crystal & symmetry & theory & r.m.s. velocity on the Fermi surface [10⁵ m/s] \\
\hline
Pt4Si & P4/nmm & r²SCAN & 6.05 \\